Calculated properties

crystal	symmetry	case	theory	result
HfZrNbS6	P312	-	rVV10	near-Fermi-level density of states (DOS, window half-width ≈ 0.2 eV) 0.515 states/eV per atom; G_H 27.04 GPa; Young's modulus E in the Hill approximation 66.78 GPa; elastic stiffness coefficient c11 136.9 GPa; elastic stiffness coefficient c12 28.19 GPa; elastic stiffness coefficient c13 12.03 GPa
tetragonal AlPt2Ti	#123	(110) slab, 4.0 Å film	DFT-r2SCAN	average nearest-neighbor distance ⟨d_NN⟩ 2.640 Å; film thickness measured between the outermost atomic centers 2.229 Å; shortest interatomic distance 2.619 Å